vdW-DF-cx predicts that neutral antisite silicon on the tin sublattice (Si_Sn) (site 3 of 5) in triclinic Si7Ge2Sn5 (P1, No. 1) (42-atom supercell, elemental reference states) (remark: doubtful: it includes the strain energy of another functional's geometry) has an energy of formation of -0.03 eV.